First-principles data

r²SCAN+rVV10 predicts that Co substituting for Pt in RuPt2Al4 in R-3m (1 in 8) has a density of states within about 0.4 eV of the Fermi level of 0.359 states/eV per atom.